Formula  Space group  Case  Functional  Remark  Result
adsorbate-free Ru (0001) facet  -  Cl atom (in Cl2Si; bonded to Si) of reacted SiH2Cl2 (split into Cl2Si (on Ru) and 2 × H (on Ru)), at a coverage of 0.99/nm²  r²SCAN ΔSCF on r²SCAN+rVV10 geometries  its lab check passed, but had no case like this; other products may be lower  Cl 2p3/2 XPS peak position on a Fermi-referenced binding-energy scale calibrated with one measured line 198.90 eV
NMe3 adsorbed on TiN(111), with a full layer of O in the places of the next N  -  coverage 1.08 per nm², intact  vdW-DF2  not checked against measurements; an idealized termination; a bond of the surface opens  E_slab+ads − E_slab − E_ads,free -1.57 eV
gas-phase electron-impact dissociative ionization e + BH(PH3) → BH⁺ + PH3 + 2e  -  -  r²SCAN-D4//ωB97X-D3(BJ)  not checked against measurements  thermochemical onset at 0 K 10.97 eV
α-quartz SiO2  P3221  C on O's site, charge -1, spin 1/2, about C1 symmetry, nucleus: C with 2 Si at 1.74 Å, part of the defect and with the most spin  HSE06  -  smallest-magnitude principal component of the carbon-13 HFC tensor -14.1 MHz; intermediate-magnitude principal value of the ¹³C hyperfine tensor -16.2 MHz; largest-magnitude principal component of the carbon-13 HFC tensor 176 MHz; core contribution to A_iso(¹³C) -71.2 MHz
hydroxylated monoclinic HfO2(-111) with terminal and bridging OH densities of 2.3 and 2.3 nm⁻² respectively  -  band of the symmetric Mo-O stretch of O bonded to Hf and Mo (mixed with the skeletal bend at Hf bonded to seven O; one mode per cell) at the reacting site after the step O-H* + MoO2Cl2 → O-MoO2Cl* + HCl, simulation cell of 1.3 nm²  PBEsol  the product may have lower forms  average length of the bonds undergoing the stretching vibration 1.762 Å
low-density a-InGaZnO4 (ρ = 5.24 g/cm³)  -  O atom (bonded to 2 In, 1 Ga and 1 Zn; 2.76 Å from the defect) at interstitial H (charge +1; as a hydroxyl; nearest metals In at 2.4 Å, In at 2.6 Å, Ga at 2.9 Å, Ga at 3.0 Å and Zn at 3.2 Å)  HSE06 on r²SCAN geometries  such values missed their lab check; a learned potential made the glass  ¹⁷O C_Q -4.16 MHz
surface reaction Al(C2H5)3Br(ads) + TaBr4(ads) → Al(C2H5)2Br(ads) + Ta(C2H5)Br4(ads) on Al-terminated Al3Ta(110)  -  -  rev-vdW-DF2  this method puts whole depositions too far uphill  ΔE_rxn (species adsorbed separately) 0.38 eV
product complex of the gas-phase reaction Hf(CH3)2Cp2 + Si(OH)2(OSiH3)2 → Hf(OSi(OH)(OSiH3)2)(CH3)2Cp + CpH  -  singlet; second reactant: a molecular model of a geminal silanol; surface modeled: silica  r²SCAN-D4//ωB97X-D3(BJ)  not checked against measurements  H_rel (298 K, separated reactants as zero) -48.1 kJ mol⁻¹
the reaction CH3N(CH3)CH2C(CH3)(O)O* → CH3N(CH2)CH2C(CH3)(O)O* + H* on Cu(111)  -  -  rev-vdW-DF2  not checked against measurements  ΔE_rxn (species adsorbed separately) 0.64 eV
CoAl  No. 221  unsupported 0.71-nm-thick nanosheet with (100) faces, made, 5-atomic-layer slab with two Al-terminated surfaces  PBEsol  not checked against measurements  excess energy with respect to bulk at 0 K with metallic aluminum as the reference for surplus atoms 0.294 eV atom⁻¹; excess energy normalised by nominal surface area (T = 0 K, extra atoms referred to aluminum metal) 1.48 J/m^2
BHF2/Mo(111) adsorption system  -  -  rev-vdW-DF2  this method missed its lab check on binding energies  adsorption free energy in the harmonic approximation at 200 °C and 10 Pa 0.03 eV; adsorption free energy in the harmonic approximation at 300 °C and 10 Pa 0.28 eV; adsorption free energy in the harmonic approximation at 400 °C and 10 Pa 0.53 eV
a-Ga-Zn-O (cation ratio Ga:Zn = 2:1)  -  Ga atom (bonded to 5 O; to 4 O without the defect; 2.50 Å from the defect) at interstitial H (charge -1; as a hydroxyl; nearest metals Ga at 2.4 Å, Ga at 2.4 Å, Ga at 2.5 Å, Ga at 2.5 Å and Ga at 2.6 Å)  HSE06 on r²SCAN geometries  such values missed their lab check; a learned potential made the glass; metals trap two of the electrons, and in HSE06 such forms are almost never as stable as charge +1  ⁷¹Ga quadrupolar coupling constant C_Q 20.3 MHz
the reaction CH2CCHCCH2* → CH2CCHCCH* + H* on Al-terminated θ-CuAl2(001)  -  -  harmonic transition-state theory on rev-vdW-DF2  this method missed its lab check on barriers  log10(k_1/s⁻¹), forward step, T = 200 °C 2.8; log10(k_1/s⁻¹), forward step, T = 300 °C 4.7; log10(k_1/s⁻¹), forward step, T = 400 °C 6.0; log10 of the site-normalized backward rate constant in s⁻¹ at unit coverages, 300 °C 9.7
hydroxylated m-ZrO2(-111) slab carrying 4.5 bridging OH per nm²  -  reaction Ru(tmm)(CO)3 → Ru(tmm)(CO)2* + CO (Ru(tmm)(CO)3 = tricarbonyl(trimethylenemethane)ruthenium) at a full inhibitor layer of trimethoxy(propyl)silane (bound by Si(nPr)(OMe)3 + H* → SiC5H13O2* + CH4O; 2.3 per nm²), less one molecule per cell,, at a gas pressure of 10 Pa, in a 1.33 nm² simulation cell  transition-state theory on r²SCAN+rVV10  not checked against measurements; with estimated vibrations  log10(r_net / s⁻¹) per site at 150 °C, competing reactions neglected -10.9; log10(r_net / s⁻¹) per site at 250 °C, competing reactions neglected -8.7; log10(r_net / s⁻¹) per site at 350 °C, competing reactions neglected -7.3
Ti  No. 194  pure shear stress on the (0001) plane in the [1-100] direction  r2SCAN  in r2SCAN the structure is unstable, or nearly so, even before it's strained; sensitive to the electronic smearing  true shear stress at a shear strain of 1.4% 0.74 GPa; true shear stress at a shear strain of 3.5% 1.82 GPa; true shear stress at a shear strain of 7% 3.49 GPa; true shear stress at a shear strain of 10.5% 4.83 GPa; true shear stress at a shear strain of 14% 5.79 GPa; true shear stress at a shear strain of 17.5% 6.36 GPa
gas-phase oxidative addition TaHCp2 + H2 → TaH3Cp2  -  -  ωB97M-V//ωB97X-D3(BJ)  this method missed its lab check on transition metals' reaction enthalpies; strong spin-orbit coupling is left out  enthalpy of reaction at 298 K -117.4 kJ mol⁻¹; reaction Gibbs energy Δ_rG at 100 °C and 1 bar -64.3 kJ mol⁻¹; reaction Gibbs energy Δ_rG at 200 °C and 1 bar -49.7 kJ mol⁻¹; reaction Gibbs energy Δ_rG at 300 °C and 1 bar -35.0 kJ mol⁻¹; reaction Gibbs energy Δ_rG at 400 °C and 1 bar -20.2 kJ mol⁻¹
Li/Ta co-substituted wurtzite GaN with cation-site fractions of 12.5% Li and 12.5% Ta  -  σ = 0, single SQS configuration, Ga36Li6Ta6N48  r²SCAN+rVV10  -  average Bader charge per Ga atom 1.65 e; average Bader charge per Ta atom 2.52 e; average Bader charge per Li atom 0.87 e; average Bader charge per N atom -1.66 e
SiI2OC(CH3)(CHC(CH3)(O))* → acac* + SiI2* on the Si-terminated CoSi2(111) surface  -  acac: acetylacetonate  RPBE//rev-vdW-DF2  -  intrinsic activation energy of the surface step, from the adsorbed reactant 0.32 eV
substitutional nitrogen impurity (N_O) in amorphous In-Ga-Zn-O of composition In:Ga:Zn = 2:2:1  -  O site originally coordinated by Zn (1.91 Å) and three In (2.14, 2.18, 2.25 Å), E_F at the CBM, referenced to ½N2 and ½O2  HSE06  a learned potential made the glass; not checked against measurements, and a related check on crystals missed; one site in one model  E_f (q = +1) 5.81 eV; E_f (q = -1) 4.37 eV
Hf2PbC  No. 194  after r2SCAN structural relaxation  r²SCAN + Boltzmann transport with a constant mean free path  this method missed its lab check; so anisotropic that a polycrystal's value can lie far from the mean  weak-field ordinary Hall coefficient at 295 K with the magnetic field along the a axis -1.71 ×10⁻¹⁰ m³/C; ordinary weak-field Hall coefficient at 295 K with the field along the c axis (negative for electron-like carriers) -1.43 ×10⁻¹⁰ m³/C; low-field ordinary Hall constant at 295 K, averaged over field directions (positive if hole-like) -1.61 ×10⁻¹⁰ m³/C
polar orthorhombic (Pca21) Hf0.5Zr0.5O2 with Gd on 12.5% of the cation sites and Nb on 12.5% of the cation sites  -  stress-free, one quasi-random Hf12Zr12Gd4Nb4O64 cell, single domain, axis 1 the long one and 3 along the polarization as counted from fluorite  HSE06  not checked against measurements  elastic constant C11 222 GPa; elastic constant C22 356 GPa; elastic constant C33 352 GPa; elastic constant C23 106 GPa; elastic constant C13 49 GPa; elastic constant C12 75 GPa
O-vacancy defect in a-In-Ga-Zn-O of metal composition In:Ga:Zn = 4:1:1 (atomic)  -  174-atom supercell, sample 3  DD-PBE0 + transition-state theory with r²SCAN prefactors  a learned potential made the glass; not checked against measurements  E_a of defect diffusion in charge state +2, 100–400 °C 1.00 eV; log D_0 (base 10, D_0 in cm²/s) from the Arrhenius relation D = D_0 exp(-E_a/kT), q = +2, 100 to 400 °C -2.3
first transition state in the aqueous cleavage of the Si-O bond of Si(C3H7)(OH)2-OSiH3 (a cluster model of a low-k film or a silane's monolayer) by water  -  3 further explicit waters, in pure water, associative path; at this point: Si-O forms and 2 H transfers  ωB97M-V/SMD//B3LYP-D4  -  Wiberg bond index (WBI) for the Si-O bond to the departing group 0.54; IAO charge on the central Si atom 1.76 e; charge of the departing O atom in the intrinsic atomic orbital basis -1.04 e; Wiberg bond index of the forming Si–O bond 0.49
gaseous SnF2Cl2  -  name: dichlorodifluorotin  ωB97X-D3(BJ)  -  zero-point vibrational energy 0.180 eV; smallest harmonic wavenumber 102 cm^-1; harmonic wavenumber of the highest-frequency mode 672 cm^-1
amorphous In-Ga-Zn-O (In:Ga:Zn = 1:3:2)  -  Ga atom (bonded to 4 O at 1.82 to 1.91 Å), quenched sample no. 3, free of defects  LAK on r²SCAN geometries  such values missed their lab check; a learned potential made the glass; the sign means little, as η is near 1  ⁷¹Ga quadrupolar coupling constant C_Q 19.0 MHz
gas-phase reaction MoCp(CO)2(NO) → MoCp(CO)2 + NO  -  -  ωB97M(2)//PBE0-D3(BJ)  not checked against measurements; a ground state's spin is unsure  reaction enthalpy at 298 K 360.0 kJ mol⁻¹
amorphous Ga-Zn oxide (Ga:Zn = 1:1)  -  Zn atom (bonded to 3 O; to 4 O without the defect; 2.30 Å from the defect) at an O vacancy (charge 0; the missing O was bonded to 2 Ga and 2 Zn; nearest metals Ga at 1.4 Å, Ga at 1.6 Å, Zn at 2.3 Å, Zn at 2.8 Å and Zn at 2.9 Å)  LAK on r²SCAN geometries  such values missed their lab check; a learned potential made the glass  ⁶⁷Zn quadrupole coupling constant (C_Q) 45.4 MHz
gas-phase ion-pair formation e⁻ + c-C3F6O → C2F3O⁺ (SMILES F[C]1OC1(F)F) (rearranged) + CF3⁻ + e⁻  -  parent molecule: hexafluoropropylene oxide  CCSD(T)//ωB97X-D3(BJ)  not checked against measurements  thermochemical onset at 0 K 10.34 eV
dissociation of adsorbed SiHBr2 into SiBr2* and H* on Si-terminated t-WSi2(112) (tetragonal)  -  -  harmonic transition-state theory on RPBE//rev-vdW-DF2  -  log10(k_1/s⁻¹), forward step, T = 200 °C 6.9; log10(k_1/s⁻¹), forward step, T = 300 °C 7.8; log10(k_1/s⁻¹), forward step, T = 400 °C 8.5; log10 of the site-normalized backward rate constant in s⁻¹ at unit coverages, 300 °C 6.1
[Pd(NH2OH)(H2O)3]²⁺ in aqueous solution  -  square planar, singlet, ligand bound by 1 amine N, protonated at O on N; ligand, in any protonation state: hydroxylamine  B3LYP-D4/C-PCM with no outer waters  -  maximum harmonic frequency ω_max 3782 cm^-1
gas-phase dissociation Se(NMe2)(OH) → Se(NMe2) + OH  -  -  B2GP-PLYP-D3(BJ)//ωB97X-D3(BJ)  not checked against measurements  BDE at 0 K 2.52 eV
Cl on S's site beside Cl on S's site in the same plane in free-standing monolayer 2H-WS2  -  -  r²SCAN+rVV10  a lower bound, as the guest's own compounds aren't counted; not checked against measurements  energy of formation when neutral, tungsten-rich, taking chlorine from Cl2 gas 0.11 eV; energy of formation when neutral, sulfur-rich, taking chlorine from Cl2 gas 2.66 eV